We ran r²SCAN+rVV10 on amorphous Si62Ca23B15 oxide (remark: a learned potential made the glass) and found that its mass density (ρ) is 2.453 g cm⁻³, its modulus of elasticity is 61.423 GPa, its cation coordination number (mean) is 4.309, its average bond distance is 1.842 Å and its energy of formation is -3.000 eV/atom.

We ran r²SCAN+rVV10 on amorphous Al85Sc15 oxynitride with 13% N (remark: a learned potential made the glass; this method failed its lab check; its conductivities tend to be low) and found that its Allen-Feldman thermal conductivity at 600 K is 1.75 W/(m·K).

When Si0.167B0.833:H glass (28 at.% H, density 1.875 g/cm³) is calculated with r²SCAN+rVV10 (remark: a learned potential made the glass), the modulus of elasticity is 129.119 GPa, the mean number of nearest neighbours is 5.654, the average bond distance is 1.849 Å, the energy of formation is 0.110 eV/atom and the calculated pressure is 1.055 GPa.

We ran r²SCAN+rVV10 on In-Sn-Ga-O glass (cation ratio In:Sn:Ga = 41:36:23) (remark: a learned potential made the glass) and found that its Cahill–Pohl κ_min at 300 K is 0.95 W/(m·K), its Cahill minimum lattice thermal conductivity κ_min at high temperature is 1.1 W/(m·K), its longitudinal speed of sound is 5.10 km s⁻¹ and its shear-wave velocity VS is 2.66 km s⁻¹.